DFT results

With ωB97M-V//ωB97X-D3(BJ), we obtain for the gas-phase dissociation Y(EtCp)2⁺ (rearranged) → Y(EtCp) + EtCp⁺ (remark: not checked against measurements; a ground state's spin is unsure) a dissociation energy D_0 of 7.80 eV.

Calculations on YOsB4 in Pbam (r2SCAN structure, axes c < a < b) with r2SCAN+SOC yield a Sharvin conductance per unit area through the (001) plane of 0.204 ×10¹⁵ S/m², a Sharvin conductance per unit area through the (100) plane of 0.258 ×10¹⁵ S/m², a Sharvin conductance per unit area through the (010) plane of 0.237 ×10¹⁵ S/m², a Sharvin conductance per unit area through the (110) plane of 0.255 ×10¹⁵ S/m², a Sharvin conductance per unit area through the (101) plane of 0.230 ×10¹⁵ S/m² and a Sharvin conductance per unit area through the (011) plane of 0.212 ×10¹⁵ S/m².

With LAK, we obtain for LuIrSn in P-62m (r2SCAN structure) a ρλ along the a axis at constant λ of 25.4 ×10⁻¹⁶ Ω m², a (ρ₀λ)_c, constant mean free path of 9.95 ×10⁻¹⁶ Ω m² and a ρ×λ figure of merit (constant mean free path, from the isotropic average of the conductivity tensor) of 16.8 ×10⁻¹⁶ Ω m².

Calculations on the reaction C3H9OSi* + H2O → C3H10OSi + OH* at a full inhibitor layer of (dimethylamino)trimethylsilane (bound by SiMe3(NMe2) + H* → SiC3H9* + C2H7N; 3.0 per nm²) on monoclinic ZrO₂(1̄11), hydroxylated (4.5 bridging OH per nm²) (1.33 nm² supercell, gas pressure 10 Pa) with transition-state theory on HSE06-D3(BJ)//r2SCAN+rVV10 (remark: r2SCAN+rVV10 missed its lab check on layers' densities and losses) yield an Ea for desorption of the gaseous product (Arrhenius, 250 °C) of 0.84 eV and a log10 of the desorption rate constant of the gaseous product in s⁻¹ at 250 °C of 11.5.

Calculations on gaseous Mo((CH3)3CNH)Cl3 with PBE0-D3(BJ)//ωB97X-D3(BJ) (remark: the singlet is spin-contaminated, so the true gap may be twice this) yield an ES − ET of 29.7 kJ/mol.

Calculations on the reaction MoCp(CO)2(NO)* + O* → Mo(cyclo[CCHCHCHCH])(CO)2(NO)* + OH* on Mo(111) with harmonic transition-state theory on RPBE//rev-vdW-DF2 (remark: further bonds break past the saddle) yield a log10 of the forward reaction rate per site in s⁻¹ at unit coverages and 200 °C of 3.6, a log10 of the forward reaction rate per site in s⁻¹ at unit coverages and 300 °C of 5.2, a log10 of the forward reaction rate per site in s⁻¹ at unit coverages and 400 °C of 6.4 and a log10 of the reverse reaction rate per site in s⁻¹ at unit coverages and 300 °C of 12.0.

With DFT-r2SCAN, we obtain for an In atom (bonded to 5 O; 3.65 Å from the defect) at interstitial H (charge -1; as a hydroxyl; nearest metals Ga at 2.5 Å, Zn at 2.6 Å, Ga at 2.6 Å, In at 2.8 Å and Ga at 3.0 Å) in a-InGaZnO₄ (cooling rate 270 K/ps) (remark: not checked against measurements; a learned potential made the glass; metals trap two of the electrons, and in HSE06 such forms are almost never as stable as charge +1; includes a lasting rearrangement of the glass; without the cell's charged background, about 0.2 eV higher per unit of positive charge; with the core hole its sign may differ) an initial-state In 1s core-level binding energy shift relative to the In average in the defect-free film of -0.33 eV and an In 1s binding energy shift in the initial-state approximation, relative to the same atom without the defect of -0.09 eV.

With optB86b-vdW, we obtain for an AbA-BcB-CaC-AcA stacked MoS₂ homostructure of 4 layers (stacking written from the bottom layer up, anion sites capitalized) (remark: not checked against measurements) a Δz between the facing atomic planes of layers 1 and 2 (bottom layer = 1) of 3.036 Å, a Δz between the facing atomic planes of layers 2 and 3 (bottom layer = 1) of 3.035 Å and a Δz between the facing atomic planes of layers 3 and 4 (bottom layer = 1) of 3.059 Å.

Calculations on the reaction O-H* + AlCl3 → O-AlCl2* + HCl (first ligand exchange) on mixed OH- and H-terminated Ge(100)-(2×1), one of each on every dimer, OH all on one side of the dimer row (cell cross-section 1.28 nm² parallel to the surface) with ωB97M-V//r2SCAN+rVV10 with a CCSD(T) cluster correction (remark: not checked against measurements) yield an adsorption energy before reaction (negative if bound) of -2.34 eV, a ΔE_rxn from the separated reactants to the separated products of -1.32 eV, a reaction energy to the adsorbed product state, referenced to the separated reactants, before desorption of -1.50 eV and a product desorption energy of 0.19 eV.

Calculations on MoCl5 adsorbed on a full inhibitor layer of trimethoxy(phenyl)silane (bound by SiPh(OMe)3 → SiC8H11O2* + CH3O*; 1.1 per nm²), less one molecule per cell, on bare TiN(100) (1.78 nm² cell) with optB88-vdW//r2SCAN+rVV10 (remark: not checked against measurements) yield a molecular E_ads, negative for exothermic adsorption of -6.48 eV.

Calculations on interstitial Si in 4H-SiC in P63mc (net spin 0 μB at charge +4 and 1 μB at charge +3, in a metastable form at charge +4) with HISS (remark: one charge is never the lowest (negative U); an unsure charge correction; this method missed its lab check) yield a trap level Et − Ev (4+/3+) of 0.25 eV and a trap depth Ec − Et (4+/3+) of 3.43 eV.

With B3LYP-D4/C-PCM, we obtain for Ti-O bond scission in Ti(OH)₃-OSi(OH)₃ (Ti silicate cluster model) by H₂O₂ in water without O-O bond cleavage (microsolvated by 3 extra waters, 1 mol/L etchant, metal binds the entering ligand first) (remark: this method missed its lab check; a lower path may exist; the metal has fewer neighbors than in many solids, so may react far more easily than its film; the metal may hold too few waters; ωB97M-V's barriers on metals are below measured ones; forms with a further bridge, which can be much lower, were left out) a G(top) − G(bottom) at 25 °C for the two points that set the ωB97M-V barrier of 39.4 kJ/mol.